Calculated properties

## Pmn21-HfO$_2$ (polar orthorhombic) as a freestanding (011) slab 5 cation layers thick, indexed on a 3.4 × 5.1 × 3.8 Å cell, with 2 × (O replaced by 2 F) on each face per 43 Å² cell, faces named by its polarization as cut
r2SCAN on r2SCAN+rVV10 geometries results
remark: not checked against measurements
bulk energy difference ΔE, parent phase minus monoclinic (P21/c) phase: 125.0 meV per cation